At the DD-PBE0 on HSE06 geometries level, the Nb_Hf-N_i complex in m-hafnium(IV) oxide (charge -1, spin 1/2, about C1 symmetry, nucleus: Hf with 7 O at 2.03 to 2.86 Å and 1 N at 2.18 Å, 3.53 Å from the atom with the most spin) (remark: hardly checked against measurements for such a metal; this charge is never the stable one; the isotropic part lacks core polarization) shows a ¹⁷⁷Hf Fermi contact hyperfine interaction of 28.1 MHz and a dipolar ¹⁷⁷Hf hyperfine coupling constant T (A∥ = a_iso + 2T) of 0.73 MHz.